DFT results

ωB97M-V/C-PCM//B3LYP-D4 with no outer waters and a literature proton hydration energy predicts that the aqueous acid–base equilibrium [Cu(C4H4O6)(H2O)3] ⇌ H⁺ + [Cu(C4H3O6)(H2O)3]⁻ (ligand, in any protonation state: L-tartrate) (remark: the same calculation in ωB97M-V/SMD missed its lab check) has a negative base-10 logarithm of the acid dissociation constant at 25 °C of 9.5. ωB97M-V/SMD//B3LYP-D4 with 12 explicit outer waters gives the aqueous protolysis reaction [Cr(NH3)3(H2O)3]³⁺ ⇄ [Cr(NH3)3(OH)(H2O)2]²⁺ + H⁺ (remark: this method missed its lab check; the method's mean absolute error on like measurements is 1.6 log units) a negative base-10 logarithm of the acid dissociation constant at 25 °C of 1.8 and a standard Gibbs free energy change for the reaction at 25 °C of 10.3 kJ/mol. r2SCAN-D4/SMD//B3LYP-D4 with 12 explicit outer waters predicts that the aqueous protolysis reaction [In(C2H7NO)(H2O)4]³⁺ ⇄ [In(C2H7NO)(OH)(H2O)3]²⁺ + H⁺ (ligand, in any protonation state: ethanolamine) (remark: the same calculation in ωB97M-V/SMD missed its lab check; the method's mean absolute error on like measurements is 2.6 log units; a structure keeps a stray imaginary mode; a species may have a lower form) has a negative base-10 logarithm of the acid dissociation constant at 25 °C of 1.3. PBE0-D3(BJ)/SMD//B3LYP-D4 with 12 explicit outer waters predicts that the aqueous acid–base equilibrium [Sn(OH)2(H2O)] ⇌ H⁺ + [Sn(OH)3]⁻ (remark: the same calculation in ωB97M-V/SMD missed its lab check; the method's mean absolute error on like measurements is 2.2 log units) has a negative base-10 logarithm of the acid dissociation constant at 25 °C of 5.9. r2SCAN-D4/SMD//B3LYP-D4 with no outer waters and a literature proton hydration energy predicts that the aqueous equilibrium [Co(C6H5O2)(H2O)4]⁺ ⇌ [Co(C6H4O2)(H2O)4] + H⁺ (ligand, in any protonation state: catecholate) (remark: the same calculation in ωB97M-V/SMD missed its lab check; the method's mean absolute error on like measurements is 4.0 log units) has a negative base-10 logarithm of the acid dissociation constant at 25 °C of 5.8. r2SCAN-D4/SMD//B3LYP-D4 with no outer waters and a literature proton hydration energy gives the aqueous equilibrium [Bi(C2H3N3)(H2O)7]³⁺ ⇌ [Bi(C2H3N3)(OH)(H2O)4]²⁺ + 2 H2O + H⁺ (ligand, in any protonation state: 1,2,4-triazole) (remark: the same calculation in ωB97M-V/SMD missed its lab check; the method's mean absolute error on like measurements is 4.0 log units) a negative base-10 logarithm of the acid dissociation constant at 25 °C of -1.0. ωB97M-V/C-PCM//B3LYP-D4 with no outer waters and a literature proton hydration energy gives [Ru(OH)3(H2O)3]⁺(aq) = [Ru(OH)4(H2O)2](aq) + H⁺(aq) (remark: the same calculation in ωB97M-V/SMD missed its lab check) a negative base-10 logarithm of the acid dissociation constant at 25 °C of -1.4. PBE0-D3(BJ)/SMD//B3LYP-D4 with 12 explicit outer waters gives the acid dissociation [CrF4(H2O)2]⁻ ⇌ [CrF4(OH)(H2O)]²⁻ + H⁺ in aqueous solution (remark: the same calculation in ωB97M-V/SMD missed its lab check; the method's mean absolute error on like measurements is 2.2 log units) a negative base-10 logarithm of the acid dissociation constant at 25 °C of 9.1. PBE0-D3(BJ)/SMD//B3LYP-D4 with no outer waters and a literature proton hydration energy predicts that the aqueous equilibrium [WOF3(OH)(H2O)] ⇌ [WO2F3(H2O)]⁻ + H⁺ (remark: the same calculation in ωB97M-V/SMD missed its lab check; the method's mean absolute error on like measurements is 4.1 log units) has a negative base-10 logarithm of the acid dissociation constant at 25 °C of -2.6. ωB97M-V/SMD//B3LYP-D4 with no outer waters and a literature proton hydration energy gives the reaction [Cu(NO3)(H2O)3] ⇌ [Cu(NO3)(OH)]⁻ + 2 H2O + H⁺ in aqueous solution (ligand, in any protonation state: nitrate) (remark: this method missed its lab check; the method's mean absolute error on like measurements is 4.1 log units) a negative base-10 logarithm of the acid dissociation constant at 25 °C of 5.4 and a standard Gibbs free energy change for the reaction at 25 °C of 31.0 kJ/mol. r2SCAN-D4/SMD//B3LYP-D4 with 12 explicit outer waters gives the aqueous equilibrium [CrCl4(H2O)2]⁻ ⇌ [CrCl4(OH)(H2O)]²⁻ + H⁺ (remark: the same calculation in ωB97M-V/SMD missed its lab check; the method's mean absolute error on like measurements is 2.6 log units) a negative base-10 logarithm of the acid dissociation constant at 25 °C of 8.0. ωB97M-V/SMD//B3LYP-D4 with 12 explicit outer waters plus a DLPNO-CCSD(T) correction found without them gives the reaction [Ga(H2PO4)(H2O)5]²⁺ ⇌ [Ga(H2PO4)(OH)(H2O)4]⁺ + H⁺ in aqueous solution (ligand, in any protonation state: phosphate) (remark: the same calculation in ωB97M-V/SMD missed its lab check; the method's mean absolute error on like measurements is 1.9 log units) a negative base-10 logarithm of the acid dissociation constant at 25 °C of 5.7. LC-ωPBE-D3(BJ)/SMD//B3LYP-D4 with no outer waters and a literature proton hydration energy gives the aqueous equilibrium [WO2F(OH)(H2O)2] ⇌ [WO2F(OH)2(H2O)]⁻ + H⁺ (remark: the same calculation in ωB97M-V/SMD missed its lab check; the method's mean absolute error on like measurements is 4.1 log units) a negative base-10 logarithm of the acid dissociation constant at 25 °C of 3.4. PBE0-D3(BJ)/SMD//B3LYP-D4 with no outer waters and a literature proton hydration energy predicts that the acid dissociation [Si(C6H4O2)(OH)3]⁻ ⇌ [SiO(C6H4O2)(OH)2]²⁻ + H⁺ in aqueous solution (ligand, in any protonation state: catecholate) (remark: the same calculation in ωB97M-V/SMD missed its lab check; the method's mean absolute error on like measurements is 4.1 log units) has a negative base-10 logarithm of the acid dissociation constant at 25 °C of 22.2. LC-ωPBE-D3(BJ)/SMD//B3LYP-D4 with no outer waters and a literature proton hydration energy predicts that the acid dissociation [Co(C6H5O7)(H2O)3]⁻ ⇌ [Co(C6H5O7)(OH)(H2O)2]²⁻ + H⁺ in aqueous solution (ligand, in any protonation state: citrate) (remark: the same calculation in ωB97M-V/SMD missed its lab check; the method's mean absolute error on like measurements is 4.1 log units) has a negative base-10 logarithm of the acid dissociation constant at 25 °C of 15.8. LC-ωPBE-D3(BJ)/SMD//B3LYP-D4 with no outer waters and a literature proton hydration energy gives the aqueous equilibrium [Sr(H2O)9]²⁺ ⇌ [Sr(OH)(H2O)7]⁺ + H2O + H⁺ (remark: the same calculation in ωB97M-V/SMD missed its lab check; the method's mean absolute error on like measurements is 4.1 log units) a negative base-10 logarithm of the acid dissociation constant at 25 °C of 16.3. r2SCAN-D4/SMD//B3LYP-D4 with no outer waters and a literature proton hydration energy gives the aqueous equilibrium [BiF(H2O)7]²⁺ ⇌ [BiF(OH)(H2O)3]⁺ + 3 H2O + H⁺ (remark: the same calculation in ωB97M-V/SMD missed its lab check; the method's mean absolute error on like measurements is 4.0 log units) a negative base-10 logarithm of the acid dissociation constant at 25 °C of -0.5. PBE0-D3(BJ)/SMD//B3LYP-D4 with 12 explicit outer waters predicts that the aqueous protolysis reaction [V(H2O)6]³⁺ ⇄ [V(OH)(H2O)5]²⁺ + H⁺ (remark: the same calculation in ωB97M-V/SMD missed its lab check; the method's mean absolute error on like measurements is 2.2 log units) has a negative base-10 logarithm of the acid dissociation constant at 25 °C of 2.5. PBE0-D3(BJ)/SMD//B3LYP-D4 with 12 explicit outer waters gives the reaction [In(CH3N5)(OH)(H2O)4]²⁺ ⇌ [In(CH3N5)(OH)2(H2O)3]⁺ + H⁺ in aqueous solution (ligand, in any protonation state: 5-aminotetrazolate) (remark: the same calculation in ωB97M-V/SMD missed its lab check; the method's mean absolute error on like measurements is 2.2 log units) a negative base-10 logarithm of the acid dissociation constant at 25 °C of 6.7. r2SCAN-D4/SMD//B3LYP-D4 with no outer waters and a literature proton hydration energy predicts that the aqueous hydrolysis step [GeF3(OH)2]⁻ + H2O → [GeF3(OH)3]²⁻ + H⁺ (remark: the same calculation in ωB97M-V/SMD missed its lab check; the method's mean absolute error on like measurements is 4.0 log units) has a negative base-10 logarithm of the acid dissociation constant at 25 °C of 12.8. ωB97M-V/SMD//B3LYP-D4 with 12 explicit outer waters plus a DLPNO-CCSD(T) correction found without them gives the aqueous-phase deprotonation step [NbO(H2PO4)(OH)2(H2O)2] → [NbO(HPO4)(OH)2(H2O)]⁻ + H2O + H⁺ (ligand, in any protonation state: phosphate) (remark: the same calculation in ωB97M-V/SMD missed its lab check; the method's mean absolute error on like measurements is 1.9 log units) a negative base-10 logarithm of the acid dissociation constant at 25 °C of 6.2. ωB97M-V/SMD//B3LYP-D4 with 12 explicit outer waters gives the aqueous equilibrium [Ge(C4H4O6)(OH)3(H2O)]⁻ ⇌ [Ge(C4H3O6)(OH)3]²⁻ + H2O + H⁺ (ligand, in any protonation state: L-tartrate) (remark: this method missed its lab check; the method's mean absolute error on like measurements is 1.6 log units) a negative base-10 logarithm of the acid dissociation constant at 25 °C of 5.4 and a standard Gibbs free energy change for the reaction at 25 °C of 30.9 kJ/mol. ωB97M-V/SMD//B3LYP-D4 with no outer waters and a literature proton hydration energy gives the reaction [Ce(H3SiO4)(H2O)7]²⁺ ⇌ [Ce(H3SiO4)(OH)(H2O)6]⁺ + H⁺ in aqueous solution (ligand, in any protonation state: silicate) (remark: this method missed its lab check; the method's mean absolute error on like measurements is 4.1 log units) a negative base-10 logarithm of the acid dissociation constant at 25 °C of 9.0 and a standard Gibbs free energy change for the reaction at 25 °C of 51.6 kJ/mol. PBE0-D3(BJ)/SMD//B3LYP-D4 with no outer waters and a literature proton hydration energy predicts that the aqueous protolysis reaction [Co(NH3)5(H2O)]³⁺ ⇄ [Co(NH3)5(OH)]²⁺ + H⁺ (remark: the same calculation in ωB97M-V/SMD missed its lab check; the method's mean absolute error on like measurements is 4.1 log units) has a negative base-10 logarithm of the acid dissociation constant at 25 °C of 4.0. PBE0-D3(BJ)/SMD//B3LYP-D4 with 12 explicit outer waters predicts that the aqueous equilibrium C2H4O3 ⇌ C2H3O3⁻ + H⁺ (ligand, in any protonation state: glycolate) (remark: the method's mean absolute error on like measurements is 1.6 log units) has a negative base-10 logarithm of the acid dissociation constant at 25 °C of 2.3. ωB97M-V/C-PCM//B3LYP-D4 with no outer waters and a literature proton hydration energy gives the aqueous equilibrium [Ga(C4H5O6)(H2O)5]²⁺ ⇌ [Ga(C4H4O6)(H2O)4]⁺ + H2O + H⁺ (ligand, in any protonation state: L-tartrate) (remark: the same calculation in ωB97M-V/SMD missed its lab check) a negative base-10 logarithm of the acid dissociation constant at 25 °C of -10.1. ωB97M-V/C-PCM//B3LYP-D4 with no outer waters and a literature proton hydration energy predicts that the reaction [Sn(NH3)2(H2O)2]²⁺ ⇌ [Sn(NH3)2(OH)(H2O)]⁺ + H⁺ in aqueous solution (remark: the same calculation in ωB97M-V/SMD missed its lab check) has a negative base-10 logarithm of the acid dissociation constant at 25 °C of -3.2. r2SCAN-D4/SMD//B3LYP-D4 with no outer waters and a literature proton hydration energy gives the acid dissociation [RuO3(OH)(H2O)]⁻ ⇌ [RuO3(OH)2]²⁻ + H⁺ in aqueous solution (remark: the same calculation in ωB97M-V/SMD missed its lab check; the method's mean absolute error on like measurements is 4.0 log units) a negative base-10 logarithm of the acid dissociation constant at 25 °C of 11.2. LC-ωPBE-D3(BJ)/SMD//B3LYP-D4 with no outer waters and a literature proton hydration energy gives the aqueous equilibrium [Cu(NH2OH)(H2O)5]²⁺ ⇌ [Cu(NH2OH)(OH)(H2O)3]⁺ + H2O + H⁺ (ligand, in any protonation state: hydroxylamine) (remark: the same calculation in ωB97M-V/SMD missed its lab check; the method's mean absolute error on like measurements is 4.1 log units) a negative base-10 logarithm of the acid dissociation constant at 25 °C of 3.6. ωB97M-V/C-PCM//B3LYP-D4 with no outer waters and a literature proton hydration energy gives the acid dissociation [CuF3(H2O)]⁻ ⇌ [CuF3(OH)]²⁻ + H⁺ in aqueous solution (remark: the same calculation in ωB97M-V/SMD missed its lab check) a negative base-10 logarithm of the acid dissociation constant at 25 °C of 15.0. ωB97M-V/SMD//B3LYP-D4 with no outer waters and a literature proton hydration energy gives [SrF(H2O)7]⁺(aq) = [SrF(OH)(H2O)6](aq) + H⁺(aq) (remark: this method missed its lab check; the method's mean absolute error on like measurements is 4.1 log units) a negative base-10 logarithm of the acid dissociation constant at 25 °C of 16.4 and a standard Gibbs free energy change for the reaction at 25 °C of 93.4 kJ/mol. ωB97M-V/C-PCM//B3LYP-D4 with no outer waters and a literature proton hydration energy predicts that the aqueous-phase deprotonation step [Zn(C2O4)(H2O)4] → [Zn(C2O4)(OH)(H2O)2]⁻ + H2O + H⁺ (ligand, in any protonation state: oxalate) (remark: the same calculation in ωB97M-V/SMD missed its lab check) has a negative base-10 logarithm of the acid dissociation constant at 25 °C of 8.0.